Calculated properties

AlAg8 (No. 139), biaxial ε_∥ = +1.5%, (110) plane
functional: r²SCAN
average volume per atom: 17.2 Å3/atom